Computed values

We ran HSE06 on r²SCAN+rVV10 geometries on a free-standing (100) slab of cubic (Fm-3m) ZrO2 with 8 cation layers (bare slab, symmetry preserved) (remark: not checked against measurements; keeps its phase only while its symmetry is held; the k-mesh can miss a band edge) and found that its bulk-referenced electron affinity (average of the two surfaces) is 3.69 eV.